Simulation summary

Within PBEsol, a (101̄0)-oriented slab of Zr₈NO₂ (around 12 Å in thickness, indices relative to the ordered structure's axes) is found to have a density of electronic states g(E) within roughly 0.2 eV on either side of the Fermi level of 0.953 states/eV per atom.
The (11-20) surface of Rb2LiRhBr6 (P-3m1) (10.9 Å film) was studied in HISS, where its calculated electronic band gap equals 3.4 eV.